Calculated properties

* Fe1 La2 O6 Sc1 [R$\bar{3}$], uniaxial [0001] strain of +1.5%: PBE (remark: doubtful: the run may have ended in a false, metastable or unconverged electronic or spin state) cell volume per atom 12 A^3/atom
* Se1 Sn2 Te1 [R$\bar{3}$m]: MACE-MPA-0 (machine-learned potential) cell volume per atom 30 A^3/atom